DFT results

bare Cu(111), surface Cu atom (bonded to 9 Cu, and to O of the adsorbate; 0.1 Å above the adsorbate-free surface's top heavy atom; one of 3 alike) beside intact adsorbed Ge(OMe)4, coverage 1.14 per nm²
functional: PBEsol ΔSCF on r2SCAN+rVV10 geometries
remark: its lab check passed, but had no case like this; at best metastable, as a reacted form is lower
Cu 2p3/2 core-level binding energy relative to EF (calibrated against one experimental peak): 932.40 eV
Cu 2p3/2 core-level shift with respect to the substrate line: -0.41 eV